First-principles data

| Crystal | Case | Functional | Remark | Result |
|---|---|---|---|---|
| gas-phase dissociative electron attachment e⁻ + SiH(NMe2)3 → Si(NMe2)3⁻ + H | - | r2SCAN-D4//ωB97X-D3(BJ) | not checked against measurements | thermochemical threshold energy at 0 K 2.89 eV |
| monoclinic ZrO₂, space group P21/c, doped with yttrium (6.25% of cation sites) and containing 1.56% compensating oxygen vacancies | fully relaxed, single Zr₃₀Y₂O₆₃ SQS | DFT-PBEsol | not checked against measurements | energy relative to the polar Pca21 phase -43.8 meV per formula unit |